Computed values

## VNi (P21/m), -1.6% uniaxial strain along [010]
LDA results
mean density of states in a window of roughly ±0.2 eV centred on E$_F$: 1.237 states/eV per atom
mean magnitude of the group velocity on the Fermi surface: 2.494 10⁵ m/s
energy difference ΔE with respect to the unstrained lattice: 2.858 meV per atom
axial stress under uniaxial loading (tensile positive): -5.296 GPa

## CaSn (Cmcm, orthorhombic)
GGA-PBEsol results
remark: without LO-TO splitting
highest phonon wavenumber at q = 0 (without LO–TO splitting): 183 cm^-1

## Se$_2$TeZn$_3$ (Imm2, orthorhombic), +3% isotropic strain within the (001) plane
r²SCAN results
lattice constant a: 4.243 Å
length of lattice vector b: 12.71 Å
cell length c: 5.596 Å
crystal density: 5.299 g cm⁻³
mean NN distance: 2.500 Å
minimum first-shell distance around Zn: 2.471 Å

## M-YTaO4 (C2/c), +1% uniaxial strain along [100]
PBE0 results
lowest optical-branch frequency at the BZ center (negative for an imaginary mode): 111.9 cm^-1

## wurtzite CdO
r²SCAN results
lowest optical-branch frequency at the BZ center (negative for an imaginary mode): 58.74 cm^-1
lattice thermal conductivity κ$_L$ along c at 300 K: 19.91 W/(m K)

## CdInAsS (R3m)
GGA-PBEsol results
heat of formation: -0.39 eV per atom

## SbSc$_2$Se (P-6m2, hexagonal)
rSCAN results
heat of formation: -1.46 eV per atom

## S$_2$ScY (P4/mmm, tetragonal)
revTPSS results
mean density of states in a window of roughly ±0.4 eV centred on E$_F$: 0.498 states/eV per atom
enthalpy of mixing ΔH$_{mix}$ from the Fm-3m end members ScS and YS: 38.68 meV per atom